Simulation summary

hexagonal dicobalt germanide (P6₃/mmc) | PET-OMat-S (machine-learned potential) | lowest zone-center optical phonon frequency (negative if imaginary): 74.00 cm⁻¹